Computed values

Ta7S12 (space group C2/m, #12)
functional: r²SCAN+rVV10
formation energy: -1.24 eV per atom

Er2Si2O7 (space group P21/c)
functional: DFT (r2SCAN)
density: 6.03 g/cm³
energy above competing phases: -23 meV/atom
lab value: density = 5.93 g/cm³ (type D (monoclinic), powder, X-ray density)

Ba24TiV7O40 (space group I-4m2, #119)
functional: r²SCAN+U
density: 5.73 g/cm³
energy above competing phases: 3 meV/atom

Zr4Co2N (space group Fd-3m, #227)
functional: DFT (r2SCAN)
density: 7.33 g/cm³
energy above competing phases: 55 meV/atom
cohesive energy: 6.01 eV/atom
states at Fermi level: 0.52 per eV per atom

β-silver molybdate, neutral oxygen vacancy (V_O), O-rich
functional: DFT (r2SCAN)
formation energy: 3.42 eV

Na2Ni7O14(01-1) slab (space group P-1, #2)
functional: r²SCAN+U
ionization potential: 4.38 eV

Ca2Pt2Ge (space group C2/c, #15)
functional: DFT (LDA)
formation energy: -1.00 eV per atom

Hf2TcIr (space group Fm-3m, #225)
functional: DFT (r2SCAN)
bulk modulus: 216 GPa

LuBiTe3 (space group R3m, #160)
functional: r²SCAN+rVV10
formation energy: -0.89 eV per atom

SmFe2Co2B (space group Cmm2, #35)
functional: DFT (r2SCAN)
formation energy: -0.18 eV per atom

Y16CuZn7S32 (space group P-43m, #215)
functional: r²SCANh
volume: 23.5 Å³ per atom

Ca7Sn4VSe16 (space group C2/m, #12)
functional: HSEsol
volume: 27.0 Å³ per atom

Ca4Rh7Sb6 (space group Im-3m)
functional: DFT (r2SCAN)
volume: 19.7 Å³ per atom

Ba12Si3O5 (space group Ia-3d)
functional: r²SCAN+rVV10
remark: the magnetic order is undecided
largest atomic moment: 0.02 μB
magnetisation: 0.02 T
size of the spin polarisation at Fermi level: 60 %

W15PtC16 (space group Fmm2, #42)
functional: DFT (r2SCAN)
shear modulus: 271 GPa
Young's modulus: 660 GPa

Ca3TeO6 (space group P21/c)
functional: hybrid DFT (HSE06)
net magnetic moment: 0.00 μB per atom